First-principles data

Q: What does r²SCAN+rVV10 give for the reaction P-O + H2O → P-OH + H-O of one molecule with one P-O bond in amorphous phosphosilicate with a 1:8 phosphorus-to-silicon atom ratio (represented by Si32P4O74) (at one 1.59 Å bond picked as typical, with the attacked P bonded to 4 O, and the leaving O to 2 P at an angle of 133° to the bond, at the transition state) (remark: the glass is a bond-switching model; the highest of 2 saddles; the H passes by way of another atom; a higher saddle may lie on the way)?
A: The Bader charge on the attacked P atom is 3.76 e, the net Bader charge on the departing O is -1.48 e, the Bader effective charge of the O atom originating from the molecule is -1.43 e and the Bader charge of the transferred hydrogen is 0.66 e.